## fluorine substituting for oxygen in amorphous indium zinc oxide with In:Zn = 5:1, O site, d(In–O) = 2.04, 2.11, 2.15 Å in the defect-free cell, E_F = E_CBM, chemical potentials from ½F2 and ½O2
HSE06 (relaxed in HSE06) results
remark: a learned potential made the glass; not checked against measurements; one site in one model
formation energy in charge state +1: -1.70 eV